Calculated properties

DFT (r2SCAN) run on Cu (copper) (#225), Mg-P complex formed by replacing two Cu atoms with one Mg and one P, 108-site supercell, 4.40 Å apart, on lattice sites 4.37 Å apart, sharing 2 host neighbours finished: shortest P-Cu distance = 2.51 Å, displacement of P off the lattice site = 0.02 Å